orthorhombic Sb2Se3 [Pnma], sheet, 1 layer
functional: optB88-vdW
cleavage energy: 0.47 J/m^2